Computed values

Q: What does DFT-r2SCAN give for AlZn4Ba2Ge3 (P-4m2)?
A: The EFG tensor eigenvalue Vzz for Ba is 4.76 ×10²¹ V/m², the (Vxx − Vyy)/Vzz at the Ba site is 0.69, the magnitude of CQ(Ba) is 27.2 MHz, the highest Ba NQR frequency is 14.6 MHz, the EFG tensor eigenvalue Vzz for Al is -3.60 ×10²¹ V/m² and the (Vxx − Vyy)/Vzz at the Al site is 0.00.

Task: estimate the r2SCAN+U result for GaMn2MgO6 (P1).
Answer: EFG tensor eigenvalue Vzz for Mg 1.15 ×10²¹ V/m², (Vxx − Vyy)/Vzz at the Mg site 0.60, magnitude of CQ(Mg) 5.52 MHz, highest Mg NQR frequency 1.56 MHz, EFG tensor eigenvalue Vzz for Ga 4.31 ×10²¹ V/m² and (Vxx − Vyy)/Vzz at the Ga site 0.34

Q: What does DFT-r2SCAN give for Ag4SbTe (P4/mmm)?
A: The EFG tensor eigenvalue Vzz for Ag is -1.02 ×10²¹ V/m², the (Vxx − Vyy)/Vzz at the Ag site is 0.08, the EFG tensor eigenvalue Vzz for Sb is -7.88 ×10²¹ V/m², the (Vxx − Vyy)/Vzz at the Sb site is 0.00, the magnitude of CQ(Sb) is 103 MHz and the highest Sb NQR frequency is 31.0 MHz.

Q: What does DFT-r2SCAN give for GaAuV2 (P4/mmm)?
A: The EFG tensor eigenvalue Vzz for V is 2.04 ×10²¹ V/m², the (Vxx − Vyy)/Vzz at the V site is 0.32, the magnitude of CQ(V) is 2.56 MHz, the highest V NQR frequency is 0.544 MHz, the EFG tensor eigenvalue Vzz for Ga is -6.23 ×10²¹ V/m² and the (Vxx − Vyy)/Vzz at the Ga site is 0.00.

Q: What does DFT-r2SCAN give for SnKFrO3 (C2/c)?
A: The EFG tensor eigenvalue Vzz for Fr is 27.5 ×10²¹ V/m², the (Vxx − Vyy)/Vzz at the Fr site is 0.50, the EFG tensor eigenvalue Vzz for K is -1.95 ×10²¹ V/m², the (Vxx − Vyy)/Vzz at the K site is 0.93, the magnitude of CQ(K) is 2.85 MHz and the highest K NQR frequency is 1.62 MHz.

Task: estimate the DFT-r2SCAN result for PtRh3Ca2Sb4 (P-4m2).
Answer: EFG tensor eigenvalue Vzz for Ca 0.37 ×10²¹ V/m², (Vxx − Vyy)/Vzz at the Ca site 0.22, magnitude of CQ(Ca) 0.360 MHz and highest Ca NQR frequency 0.077 MHz

Q: What does r2SCAN+rVV10 give for PdRbCsI4 (Pmmm)?
A: The EFG tensor eigenvalue Vzz for Cs is 2.54 ×10²¹ V/m², the (Vxx − Vyy)/Vzz at the Cs site is 0.21, the magnitude of CQ(Cs) is 0.210 MHz, the highest Cs NQR frequency is 0.045 MHz, the EFG tensor eigenvalue Vzz for Rb is -1.30 ×10²¹ V/m² and the (Vxx − Vyy)/Vzz at the Rb site is 0.80.

Q: What does DFT-r2SCAN give for InAg5Mg4 (P4/mmm)?
A: The EFG tensor eigenvalue Vzz for In is -4.83 ×10²¹ V/m², the (Vxx − Vyy)/Vzz at the In site is 0.00, the magnitude of CQ(In) is 90.1 MHz and the highest In NQR frequency is 15.0 MHz.